Calculated properties

Formula & Space group & Case & Theory & Result & expt. \\
\hline
Al1 N2 Sc1 & R-3m & (11-20) biaxial strain, ε = +2% & vdW-DF-cx & min. optical phonon freq. at Γ (imag. as negative) 195.0 cm⁻¹ & - \\
B6 P1 Sb5 & P3m1 & - & PET-OMat-S (machine-learned potential) & min. optical phonon freq. at Γ (imag. as negative) 58.82 cm⁻¹ & - \\
Hf1 N2 Zr1 & P4/mmm & (001) biaxial strain, ε = +1% & PBE & min. optical phonon freq. at Γ (imag. as negative) 170.9 cm⁻¹ & - \\
rutile GeO2 & P42/mnm & +1.6% uniaxial strain along [100] & PBEsol & min. optical phonon freq. at Γ (imag. as negative) 149.6 cm⁻¹ & - \\
CuAu-I ordered InGaAs2 & P-4m2 & +1.6% biaxial strain in the (001) plane & r2SCAN & min. optical phonon freq. at Γ (imag. as negative) 68.32 cm⁻¹ & - \\
Ag3 In2 Sn2 & C2/m & - & PET-OMat-S (machine-learned potential) & min. optical phonon freq. at Γ (imag. as negative) 20.36 cm⁻¹ & - \\
TaNbMo2C2 & P3m1 & - & PET-OMat-S (machine-learned potential) & min. optical phonon freq. at Γ (imag. as negative) 62.38 cm⁻¹ & - \\
Sb2SeTe2 & - & sheet & WC & min. optical phonon freq. at Γ (imag. as negative) 49.64 cm⁻¹ & - \\
rhombohedral BaTiO3 & - & +4.5% (0001) biaxial strain, out-of-plane dimension fixed & PBEsol & min. optical phonon freq. at Γ (imag. as negative) 119.6 cm⁻¹; average electronic part of the relative permittivity 5.341; zero-frequency electronic refractive index (directional average) 2.311; optical birefringence (extraordinary minus ordinary) -0.204 & unstrained BaTiO3 (P4mm): electronic permittivity 5.4, size of the birefringence 0.097 (single crystal, at 450 nm); unstrained BaTiO3 (perovskite, P4mm): refractive index 2.4 \\
Al2 In1 N6 Sc3 & P3m1 & P = 4 GPa & PBEsol & min. optical phonon freq. at Γ (imag. as negative) 95.93 cm⁻¹ & - \\
Al2 S3 & R-3c & - & PBE & min. optical phonon freq. at Γ (imag. as negative) 164.1 cm⁻¹ & - \\
BN & - & sheet, +2.4% uniaxial strain along a shortest lattice vector & r2SCAN & min. optical phonon freq. at Γ (imag. as negative) 830.6 cm⁻¹ & - \\
NaCuSe & P4/nmm & +2% uniaxial strain along [110] & CHGNet 0.3.0 (machine-learned potential) & min. optical phonon freq. at Γ (imag. as negative) -53.07 cm⁻¹ & - \\
Nb1 P8 Ta1 & P4/mmm & - & PET-OMat-S (machine-learned potential) & min. optical phonon freq. at Γ (imag. as negative) 87.97 cm⁻¹ & - \\
ZnHgSeTe & R3m & - & PBE+D3(BJ) & min. optical phonon freq. at Γ (imag. as negative) 20.55 cm⁻¹ & - \\
fluorite-type Al2Cu & - & (001) biaxial strain, ε = +1.5% & PET-OMat-S (machine-learned potential) & min. optical phonon freq. at Γ (imag. as negative) 247.3 cm⁻¹ & - \\